IrWO5 (space group Pm)
functional: PBEsol
remark: doubtful: it relaxed to a cell whose proportions differ from the given one's by over 8%
electronic density of states near the Fermi level (within about 0.4 eV): 0.272 states/eV per atom

SrFeGa4 (space group Pmma)
functional: PBEsol
electronic density of states near the Fermi level (within about 0.4 eV): 0.626 states/eV per atom
spin polarisation of the electronic states near the Fermi level: -20.12 %
maximum spin magnetic moment on a single atom: 0.543 Bohr magnetons

BaAl2Si2 (101) (space group I4/mmm), thickness t = 16.0 Å
functional: LDA
remark: doubtful: it includes the strain energy of another functional's geometry
surface energy γ: 0.92 J m-2

Pt8Al2Si (space group P-1)
functional: mBEEF
electronic density of states near the Fermi level (within about 0.4 eV): 0.431 states/eV per atom

Fe2C (010) (space group Pbcm), thickness t = 7.3 Å
functional: SevenNet-0 (machine-learned potential)
surface energy γ: 2.88 J m-2

Cd3Se2Te (space group I-4m2), neutral Te self-interstitial, 30-site supercell, all Δμ = 0 relative to the elemental phases
functional: PET-OMat-S (machine-learned potential)
formation energy E_f: 1.60 eV

BeCd2SeTe2 (100) (space group I-4m2), thickness t = 8.5 Å
functional: PBEsol
electron affinity: 3.76 eV

SmRu2Ge2 (space group I4/mmm)
functional: PBEsol
ΔEf: -0.59 eV per atom

OsO2Cl2 (space group I4/mmm), nanosheet, 1 layer thick
functional: r²SCAN+D3(BJ)
average distance from each atom to its closest neighbor: 2.035 Å
vertical distance between the top and bottom atoms: 4.626 Å
lattice parameter a: 3.698 Å

NiO2, F substituting for O in a sheet, 1 in 24
functional: HISS
remark: doubtful: the cell's symmetry or starting geometry may have kept it from a lower structure
calculated width of the largest electronic gap close to EF: 1.959 eV
calculated gap between the highest occupied and lowest unoccupied levels: 1.959 eV
maximum spin magnetic moment on a single atom: 0.831 Bohr magnetons

Cd4HgS2Se3 (11-20) (space group R3m), thickness t = 8.5 Å
functional: BLYP
IP: 5.51 eV

K4PdAs2 (0001) (space group R-3m), thickness t = 9.2 Å
functional: PBEsol
E_vac − EF: 2.43 eV

Li12Cu3Se2Br13 (space group Cm), dopants far apart
functional: HSE06
remark: doubtful: it includes the strain energy of another functional's geometry
pair binding energy (negative = bound): 1.206 eV

ZnIn2GeN4 (100) (space group I-42m), thickness t = 11.9 Å
functional: HSE06
calculated direct band gap: 0.212 eV

Mg2MnGaN4 (110) (space group Pmn2_1), thickness t = 8.5 Å
functional: r²SCAN
surface energy γ: 1.38 J m-2

cubic K2MnF6, substitutional Sr impurity at the K site, 1/8 substitution
functional: PBEsol
total magnetic moment per cell: 13 Bohr magnetons
maximum spin magnetic moment on a single atom: 2.710 Bohr magnetons

RuSeTe (space group P21/c), (010) surface, 12.3 Å film
functional: LAK
electron affinity: 4.40 eV

PtCoNiCu3 (space group Cm)
functional: r²SCAN
average bond length from Ni to its 12 closest atoms: 2.559 Å
average bond length from Co to its 12 closest atoms: 2.562 Å

Ti2VAu (space group Ama2)
functional: r²SCAN
volume: 15.6 Å3/atom

Zn4Si3GeO12 (space group Cm)
functional: r²SCAN
remark: doubtful: the cell and its end members may not have kept one structure
mixing enthalpy with respect to Ibam ZnSiO3 and Ibam ZnGeO3: -0.503 meV atom⁻¹

Y5Cu4Al (110) (space group P4/mmm), thickness t = 9.7 Å
functional: vdW-DF3-opt2
E_vac − EF: 3.54 eV

trigonal Se, substitutional Mg atom, doped with 5.56% magnesium
functional: HSE06
calculated width of the largest electronic gap close to EF: 1.119 eV
calculated gap between the highest occupied and lowest unoccupied levels: 1.119 eV
experimental value: undoped Se (P3121): band gap 1.8 eV (0 K)

Li2TlCl3 (010) (space group Immm), thickness t = 10.2 Å
functional: PBEsol
electron affinity: 2.62 eV

CsHg2GaSe4 (space group I222)
functional: HISS
calculated E_gap: 2.75 eV

TaVMo2O11 (space group R3m), sheet, 1 layer
functional: r²SCAN+rVV10
remark: doubtful
electron affinity: 7.37 eV

Ti5V3O16 (space group P1)
functional: WC
remark: doubtful: it includes the strain energy of another functional's geometry
ΔEf: -2.94 eV per atom

Ge9Si (space group I-4), substitutional Sn impurity at the Si site, 1/4 substitution
functional: PBEsol
substitution energy E_sub: 0.24 eV

Nb3WC4 (space group R-3m)
functional: r²SCAN+SOC
electronic density of states near the Fermi level (within about 0.4 eV): 0.365 states/eV per atom

Cs2MnBr6, (111) surface slab, ~12 Å thick, indexed on the ordered crystal's axes
functional: PBEsol
maximum spin magnetic moment on a single atom: 2.954 Bohr magnetons

MgPtIn (100) (space group I4mm), thickness t = 5.2 Å
functional: PBEsol
E_vac − EF: 4.16 eV

hcp Co (0001) (space group P6_3/mmc), thickness t = 9.9 Å
functional: r²SCAN
magnetization M: 1.82 μB/atom

CsBr2 (space group C2/m)
functional: PBEsol
Voigt–Reuss–Hill shear modulus: 3.12 GPa
Young's modulus (Voigt–Reuss–Hill average): 8.47 GPa
Poisson's ratio (Voigt–Reuss–Hill average): 0.358
longitudinal wave velocity of the polycrystalline aggregate: 1.970 km s⁻¹
polycrystalline shear wave velocity: 0.926 km s⁻¹
Debye temperature from elastic wave velocities: 87.56 K